Calculated properties

compound  symmetry  theory  extinction ratio of the wire grid at 248 nm [dB]  wire-grid transmittance T at λ = 248 nm [%]
alpha-alane (AlH3)  -  Meep, on r2SCAN with the gap of HSE06  0.3  99
MgRu2O8  P1  Meep, on r2SCAN with the gap of HSE06  12.6  57
CuRhO2  P63/mmc  Meep, on r2SCAN with the gap of HSE06  48.0  39
MgHg2Te3  Imm2  Meep, on r2SCAN with the gap of HSE06  23.4  50